Calculated properties

α-cristobalite SiO2(101) surface with 4.9 single silanol groups/nm², reaction O-H* + SiHMe(OEt)2 → O-SiHMe(OEt)* + EtOH (first ligand exchange), 1.63 nm² cell by transition-state theory on HSE06-D3(BJ)//r2SCAN+rVV10 with a ωB97M-V cluster correction (remark: r2SCAN+rVV10 missed its lab check on barriers) => common logarithm of the rate coefficient in s⁻¹ for reaction from the adsorbed state at T = 100 °C -3.0, common logarithm of the rate coefficient in s⁻¹ for reaction from the adsorbed state at T = 200 °C 0.3, common logarithm of the rate coefficient in s⁻¹ for reaction from the adsorbed state at T = 300 °C 2.5, common logarithm of the rate coefficient in s⁻¹ for reaction from the adsorbed state at T = 400 °C 4.0